Formula; Symmetry; Method; Orientationally averaged effective hole mass (harmonic average) [mₑ]; G_VRH [GPa]; Young's modulus E in the Hill approximation [GPa]; E_mix (ref. VFeSb and VFeBi, both F4̄3m) [meV per atom]; Poisson's ratio from the Hill-averaged bulk and shear moduli; Longitudinal wave velocity of the polycrystalline aggregate [km s⁻¹]
vanadium iron bismuth antimonide V₄Fe₄BiSb₃; P4̄3m; r²SCAN; 1.190; 59.10; 158.8; 3.700; 0.344; 5.377